NaLi3I4 (space group P3m1) by r2SCAN+rVV10 => max. k_t² 4.7 %, maximum longitudinal piezoelectric strain coefficient 20.5 pC/N, piezoelectric coefficient e33 along the direction of its maximum 0.23 C m⁻², maximum e31,f 0.25 C m⁻², g33,max 392.0 mV m/N, max. harvester FoM e31,f²/ε 1.3 GPa